Computed values

According to the Bethe-Salpeter equation (on r²SCAN's bands), Sr(HF)2(HF2)F (Pcca) has a total oscillator strength per unit volume of the lowest-energy bright exciton of 0.34 per nm³, a singlet–triplet exchange splitting of the lowest exciton of 146.6 meV, a polarization-maximized oscillator strength of the lowest bright excitonic transition of 1.0 per nm³, a Bethe-Salpeter binding energy Eb of the first singlet exciton of 1.987 eV, an energy separation from S1 to the first bright excitonic state of 291 meV and an energy of the first non-dark singlet exciton relative to the lowest singlet of 291 meV.
According to the Bethe-Salpeter equation (on r²SCAN's bands), KH₂SI (Pmma) has a total oscillator strength per unit volume of the lowest-energy bright exciton of 5.64 per nm³, a singlet–triplet exchange splitting of the lowest exciton of 560.7 meV, a Bethe-Salpeter binding energy Eb of the first singlet exciton of 1.885 eV and an energy separation from S1 to the first bright excitonic state of 926 meV.